DFT results

crystal, symmetry, case, functional, remark, result
HfTaN, P4/nmm, "Zr substituting for Ta, 1 in 8", r2SCAN-L, doubtful: it includes the strain energy of another functional's geometry, ΔE_sub 0.41 eV
AgAl2Cu2, "P4/m, No. 83", -, DFT-LDA, -, D(E) averaged from about 0.4 eV below to about 0.4 eV above E_F 0.203 states/eV per atom
MnCoPtGa, F-43m, "(110) surface, 4.2 Å film", HSEsol, -, theoretical energy band gap 0.00 eV
Ru2Al3, I4/mmm, "As substituting for Ru, 5.56% As", HISS, -, D(E) averaged from about 0.4 eV below to about 0.4 eV above E_F 0.165 states/eV per atom
Hf3TiAs4 (11-20), "P3m1, No. 156", 7.4 Å thick, hybrid DFT (HSE06), -, D(E) averaged from about 0.2 eV below to about 0.2 eV above E_F 0.452 states/eV per atom
Hf3Pt4Si4, "C2/m, No. 12", "Sb_Si defect (next to 3 Hf and 6 Pt), substitution level 1/12", r2SCAN+D3(BJ)+SOC, -, D(E) averaged from about 0.4 eV below to about 0.4 eV above E_F 0.315 states/eV per atom
V2Co3NiSi6, "R3m, No. 160", "Vac_Co⁰ defect (site 3 of 3), 36 atoms per supercell", HISS, -, D(E) averaged from about 0.4 eV below to about 0.4 eV above E_F 0.231 states/eV per atom
Ti3Te5, P-1, "P substituting for Te (site 4 of 5), 1 in 20", DFT (r2SCAN), -, lattice parameter a 6.688 Å; b-axis lattice constant 7.517 Å; c-axis lattice parameter 9.298 Å; average bond length at the dopant site (4 nearest neighbors) 2.485 Å; relative change in volume per atom -1.445 %